* reaction of Ru(OH)* with H* forming Ru* and H2O* on Ru(0001): optB88-vdW//rev-vdW-DF2 (remark: this method puts whole depositions too far uphill) reaction energy (each species adsorbed separately) 0.82 eV
* Lu-doped tetragonal (P42/nmc) Hf0.5Zr0.5O2 with Lu on 6.25% of cation sites and compensating vacancies on 1.56% of O sites, epitaxially strained to the (111) plane of the polar phase at -2% biaxial strain, in its own lowest-energy orientation, single Hf15Zr15Lu2O63 SQS: r²SCAN+rVV10 (remark: the tetragonal cell is distorted, and is tetragonal only on average) volume per cation site 33.35 Å³, mean in-plane stress (positive if tensile) -2.0 GPa
* elementary step CCCCC* + * → CCC* + C2* on Si-terminated Mo3Si(110): harmonic transition-state theory on RPBE//rev-vdW-DF2 (remark: the barrier may be far too high, as the path may not begin at the reactant's lowest pose) log10 of the forward rate constant in s⁻¹ (200 °C) -2.2, log10 of the forward rate constant in s⁻¹ (300 °C) 0.5, log10 of the forward rate constant in s⁻¹ (400 °C) 2.5, log10 of the backward rate constant in s⁻¹ (300 °C, per site at unit coverages) 4.7
* a-Si3N4 with 4.3 NH2/nm² and 4.3 NH/nm², reaction N-H* + B2H6 → N-B2H5* + H2, 1.16 nm² supercell, gas pressure 10 Pa: transition-state theory on ωB97M-V//r²SCAN+rVV10 (remark: r2SCAN+rVV10 missed its lab check on sticking probabilities; a higher saddle may lie on the way; its edge-sharing tetrahedra may be unusually reactive; one patch of a glass that a learned potential made; other bonds change too; the saddle may be that of another motion; the slab has a lower form; with estimated vibrations) log10 of the net rate per site in s⁻¹, ignoring competing reactions (150 °C) -18.2, log10 of the net rate per site in s⁻¹, ignoring competing reactions (250 °C) -14.5, log10 of the net rate per site in s⁻¹, ignoring competing reactions (350 °C) -12.0, log10 of the net rate per site in s⁻¹, ignoring competing reactions (450 °C) -10.1
* gaseous SeF3⁻, singlet, anion of: selenium trifluoride: ωB97X-D3(BJ) zero-point energy 0.141 eV
* gas-phase reaction Se(NH2)2 → Se(NH2) + NH2: r²SCAN-D4//PBE0-D3(BJ) (remark: not checked against measurements) bond dissociation enthalpy at 298 K 216.9 kJ/mol
* isolated As⁰–Ag⁰ atom pair, collision treated classically, repulsive wall only, lowest state found, as a function of relative translational energy: scalar-relativistic MP2 (remark: not checked against measurements) momentum-transfer cross section (at 100 eV) 4.45 Å², momentum-transfer cross section (at 300 eV) 2.91 Å²
* amorphous Ga-Zn-O with Ga:Zn = 1:5, Zn atom (bonded to 4 O; 3.48 Å from the defect) at interstitial H (charge +1; as a hydroxyl; nearest metals Zn at 2.4 Å, Zn at 2.4 Å, Zn at 2.6 Å, Zn at 2.8 Å and Zn at 2.8 Å): LAK on r²SCAN geometries (remark: such values missed their lab check; a learned potential made the glass; includes a lasting rearrangement of the glass) quadrupole coupling C_Q of ⁶⁷Zn 24.0 MHz
* α-Al2O3 (space group R-3c), Cl on O's site next to interstitial O, charge +1, atom: Cl with 4 Al at 2.17 to 2.30 Å and 8 O at 2.65 to 2.80 Å, part of the defect: r2SCAN Bader charge of Cl (ground state) -0.90 e
* the gas-phase dissociative electron attachment e⁻ + SiH2Me → SiHMe + H⁻: r²SCAN-D4//ωB97X-D3(BJ) (remark: not checked against measurements) thermochemical threshold energy at 0 K 2.45 eV
* Na atom occupying an W site in amorphous W2C, arithmetic mean over sites: RPBE on r²SCAN geometries (remark: not checked against measurements; a learned potential made the glass) substitution energy (against bulk Na and bulk W) 1.78 eV
* diamond-cubic Ge, substitutional Cr, charge-state-specific ground-state geometry: HSE06 change in formation energy at a hydrostatic volume change of -1.5% (charge -1, Fermi level at the valence band top) 28 meV, change in formation energy at a hydrostatic volume change of +1.5% (charge -1, Fermi level at the valence band top) -30 meV, change in formation energy at -2% biaxial strain in the (001) plane in the most favourable orientation (charge -1, Fermi level at the valence band top) -221 meV, change in formation energy at +2% biaxial strain in the (001) plane in the most favourable orientation (charge -1, Fermi level at the valence band top) -326 meV, change in formation energy at -1% strain under uniaxial stress along [110] in the most favourable orientation (charge -1, Fermi level at the valence band top) -87 meV, change in formation energy at +1% strain under uniaxial stress along [110] in the most favourable orientation (charge -1, Fermi level at the valence band top) -124 meV
* one Mo atom on free-standing monolayer 1H-MoS2 with one S vacancy in the top face, under 6% biaxial tensile strain, relaxed adsorption geometry, approach from above: r²SCAN+rVV10 (remark: this method missed its lab check) height above the sheet's mid-plane 1.73 Å
* HCl_ads → Cl_ads + H_ads on NiSi2(111), Si-terminated: optB88-vdW//rev-vdW-DF2 (remark: the same calculation in rev-vdW-DF2 missed its lab check) activation barrier from the adsorbed reactant 0.25 eV, energy of the transition state relative to the gas-phase reactant 0.03 eV
* Si0.5Ge0.5(100) 2×1 with a single H bonded to each dimer atom, etch step (*Ge)2(*SiH)GeH + Cl2(g) → (*Ge)(*SiH)GeHCl + *GeCl (Cl2 breaking the Ge-Ge back bond), lateral cell area of 1.22 nm²: rev-vdW-DF2//r²SCAN+rVV10 (remark: not checked against measurements; one random arrangement of the alloy) adsorption energy before reaction (negative if bound) -0.33 eV, reaction energy (from the separated reactants to the product) -1.79 eV
* 4H-SiC, B on the C site, 4H polytype, charge 0, spin 1/2, on the quasi-cubic site of C, about C1 symmetry, nucleus: Si with 3 C at 1.87 to 1.91 Å and 1 B at 1.97 Å, 1.97 Å from the atom with the most spin: DD-PBE0 on HSE06 geometries (remark: the isotropic part lacks core polarization) isotropic ²⁹Si hyperfine coupling a -12.5 MHz, axial ²⁹Si hyperfine coupling b (A∥ = a + 2b) -14.3 MHz
* gas-phase proton-transfer reaction BCl3 + HI → BCl2I + HCl: PBE0-D3(BJ)//ωB97X-D3(BJ) (remark: the same calculation in ωB97M-V missed its lab check on activation energies) activation enthalpy at 298 K (from separated reactants, singlet path) 83.2 kJ/mol
* gas-phase reaction AlMe2(OtBu) → AlMe2 + OtBu: ωB97M-V//PBE0-D3(BJ) (remark: not checked against measurements) bond dissociation enthalpy at 298 K 499.8 kJ/mol, Gibbs energy of reaction at 298 K and 1 bar 448 kJ/mol, Gibbs energy of reaction at 500 K and 1 bar 411 kJ/mol, Gibbs energy of reaction at 700 K and 1 bar 373 kJ/mol
* low-density non-crystalline InGaZnO4 (mass density 5.53 g/cm³), O atom (bonded to 1 In, 1 Ga and 1 Zn; 3.03 Å from the defect) at interstitial H (charge -1; as a hydroxyl; nearest metals Ga at 2.4 Å, In at 2.6 Å, In at 2.8 Å, Ga at 2.8 Å and In at 2.8 Å): r2SCAN (remark: not checked against measurements; a learned potential made the glass; the structure isn't a minimum in HSE06; metals trap two of the electrons, and in HSE06 such forms are almost never as stable as charge +1; includes a lasting rearrangement of the glass; without the cell's charged background, about 0.2 eV higher per unit of positive charge; with the core hole its sign may differ) initial-state O 1s binding-energy shift (relative to its element's mean in the defect-free film) -0.55 eV, initial-state O 1s binding-energy shift (relative to the same atom without the defect) -0.27 eV
* monoclinic ZrO2 (space group P2_1/c), defect pair of Ta on the Zr site and a H interstitial defect, charge 0, C1 symmetry, local vibrational mode: the 3rd highest of 3: r2SCAN harmonic wavenumber 1014 cm-1, harmonic wavenumber (¹⁸O in place of ¹⁶O at a nearby O) 1011 cm-1
* the aqueous equilibrium [Ga(C2H3O2)(H2O)5]²⁺ ⇌ [Ga(C2H3O2)(OH)(H2O)4]⁺ + H⁺, ligand, in any protonation state: acetate: r²SCAN-D4/SMD//B3LYP-D4 with 12 explicit outer waters (remark: the same calculation in ωB97M-V/SMD missed its lab check; the method's mean absolute error on like measurements is 2.6 log units; a structure keeps a stray imaginary mode) pKa at 25 °C 3.0
* bare Cu(111) surface, phenylphosphonic acid adsorbed, lateral cell area: 0.88 nm²: r²SCAN+rVV10 change in the cell's dipole moment on adsorption (positive if its positive end points outward) 0.52 e Å, change in work function on adsorption -1.07 eV, zero-point correction to the adsorption energy -0.02 eV, harmonic entropy of adsorption (250 °C, 1 bar) -190 J/(mol K)
* HfCl4 adsorbed on α-cristobalite SiO2(101) with 4.9 Si-H per nm², coverage 0.61 per nm², intact: ωB97M-V//r²SCAN+rVV10 (remark: not checked against measurements) adsorption energy (negative if bound) -0.45 eV
* C diffusion along the Σ3 (111)[1-10] symmetric tilt grain boundary in bcc Nb: RPBE (remark: the same calculation in r2SCAN missed its lab check; a lower structure of the clean boundary exists) migration barrier of the interstitial C (along [1-10]) 1.27 eV, migration barrier of the interstitial C (along [11-2]) 1.31 eV
* Al2MgO4 spinel (space group Fd-3m), Cu on the Al site, under the most favourable growth conditions for the dopant, Δμ_Cu = -0.47 eV and Δμ_Al = -6.77 eV relative to the elemental phases: r²SCAN with HSE06 band edges (remark: not checked against measurements) formation energy with Fermi level at valence band top (charge +2) -1.05 eV, formation energy with Fermi level at valence band top (charge +1) -0.56 eV, formation energy with Fermi level at valence band top (charge 0) 0.63 eV, formation energy with Fermi level at valence band top (charge -1) 4.09 eV, formation energy with Fermi level at valence band top (charge -2) 9.64 eV, formation energy with Fermi level in mid gap 0.50 eV
* Al(CH3CH(CH2)CH3)2Cl* on NiAl(110) with mixed Al/Ni termination: RPBE//rev-vdW-DF2 (remark: the same calculation in rev-vdW-DF2 missed its lab check) adsorption energy (negative if bound) 0.09 eV, formation energy (against Al(s), CH4(g), HCl(g) and H2(g)) 5.34 eV
* gas-phase EI fragmentation of Zn(allyl) giving [allyl]⁺ + Zn + 2e⁻: PBE0-D3(BJ)//ωB97X-D3(BJ) (remark: not checked against measurements) thermochemical threshold energy at 0 K 8.29 eV
* gas-phase EI fragmentation pathway CHFI + e⁻ → CHF + I⁺ + 2e⁻: r²SCAN-D4//ωB97X-D3(BJ) (remark: not checked against measurements) thermochemical threshold energy at 0 K 12.81 eV
* the gas-phase reaction Al(CH3)I2 → AlI2 + CH3: ωB97M(2)//PBE0-D3(BJ) (remark: not checked against measurements) reaction enthalpy at 298 K 338.5 kJ/mol
* an isolated pair of neutral Ti and Ba atoms, lowest electronic state found, relative to the separate atoms: scalar-relativistic Hartree-Fock (remark: not checked against measurements) interaction energy (0.3 Å apart) 7793.4 eV, interaction energy (0.35 Å apart) 5276.0 eV, interaction energy (0.4 Å apart) 3728.3 eV, interaction energy (0.45 Å apart) 2716.2 eV, interaction energy (0.5 Å apart) 1986.4 eV, interaction energy (0.6 Å apart) 1091.4 eV
* bare W(110) surface, reaction MoO2Cl2 → MoO2Cl* + Cl* at a full inhibitor layer of butylphosphonic acid (bound by BuPO3H2 → PC4H10O3* + ½ H2; 5.4 per nm²), less one molecule per cell,, 1.48 nm² supercell, gas pressure 10 Pa: transition-state theory on rev-vdW-DF2//r²SCAN+rVV10 (remark: not checked against measurements; from a constrained structure, not a true saddle; other bonds change too; the adsorbed precursor is ionized, so this holds only at about one per cell; the inhibitors move aside, over an unknown barrier; the reference layer relaxed to a lower form; the top may be a constrained point on the way into the layer; with estimated vibrations) log10 of the net rate per site in s⁻¹, ignoring competing reactions (250 °C) 0.1, log10 of the net rate per site in s⁻¹, ignoring competing reactions (400 °C) -0.1, log10 of the net rate per site in s⁻¹, ignoring competing reactions (550 °C) -1.6
* hafnon (HfSiO4), hafnium–oxygen divacancy, charge-state-specific ground-state geometry: r2SCAN (remark: not checked against measurements) transition level above valence band (0/-2) 0.79 eV, pressure coefficient of the transition level's height above the valence band (0/-2) 12 meV/GPa, pressure coefficient of the transition level's depth below the conduction band (0/-2) 13 meV/GPa